DFT results

Formula & Case & Theory & d_min(H_molecule–I_inhibitor) [Å] & Elevation of the precursor's Hf above the highest non-hydrogen atom of the undisturbed layer [Å] & sum of the Bader net atomic charges over the adsorbed molecule [e] \\
\hline
bare Cu(111) & tetrakis(dimethylamido)hafnium adsorbed on a full inhibitor layer of iodoethane (bound by EtI → C2H5* + I*; 2.7 per nm²), 1.48 nm² cell & r2SCAN+rVV10 & 3.07 & 3.8 & 0.00 \\